Simulation summary

DFT (r2SCAN) run on Cu2Ag2Li (space group Cmcm) (remark: doubtful: the cell and its end members may not have kept one structure) finished: excess enthalpy over a mechanical mixture of I4/mmm Ag3Cu2 and I4/mmm Li3Cu2 = -81.38 meV atom⁻¹
DFT (r2SCAN) run on Cu2AgLi2 (space group I4/mmm) (remark: doubtful: the cell and its end members may not have kept one structure) finished: excess enthalpy over a mechanical mixture of I4/mmm Ag3Cu2 and I4/mmm Li3Cu2 = -63.88 meV atom⁻¹